Calculated properties

When orthorhombic UTiNb2O10 [Fddd, #70] is calculated with r2SCAN, the magnetic moment per atom is 0.00 μB per atom. We ran r2SCAN on orthorhombic MgAgAs [Pnma, #62] and found that its magnetic moment per atom is 0.00 μB per atom. When tetragonal AcHg2O [P4/nmm, #129] is calculated with r2SCAN, the magnetic moment per atom is 0.00 μB per atom. When cubic Sr6Mg23 [Fm-3m, #225] is calculated with r2SCAN, the magnetic moment per atom is 0.00 μB per atom. When monoclinic SnAsN3 [P2_1, #4] is calculated with r2SCAN, the magnetic moment per atom is 0.00 μB per atom. We ran r2SCAN on cubic In8Sb7As [F-43m, #216] and found that its magnetic moment per atom is 0.00 μB per atom. When orthorhombic BaCuVO3(PO4) [Pnma, #62] is calculated with r2SCAN+U, the magnetic moment per atom is 0.00 μB per atom. When hexagonal ZrNi3Ga2 [P6/mmm, #191] is calculated with r2SCAN, the magnetic moment per atom is 0.03 μB per atom. We ran r2SCAN on AlTi4ON2 [P63/mmc] and found that its magnetic moment per atom is 0.00 μB per atom. We ran r2SCAN on orthorhombic chromium monoboride and found that its magnetic moment per atom is 0.00 μB per atom. We ran r2SCAN on rhombohedral NpPu6O12 [R-3, #148] and found that its magnetic moment per atom is 1.63 μB per atom. When tetragonal Sm2CdSb4 [P-4m2, #115] is calculated with r2SCAN (remark: 4f moments left out), the magnetic moment per atom is 0.00 μB per atom. We ran PBEsol on orthorhombic YGe3 [Cmcm, #63] and found that its magnetic moment per atom is 0.00 μB per atom. When Li2ZrTeO6 [R3] is calculated with PBE0, the magnetic moment per atom is 0.00 μB per atom. We ran r2SCAN on orthorhombic CaMgSn [Pnma, #62] and found that its magnetic moment per atom is 0.00 μB per atom. We ran r2SCAN+rVV10 on trigonal Mg3SeS2 [P-3m1, #164] and found that its magnetic moment per atom is 0.00 μB per atom.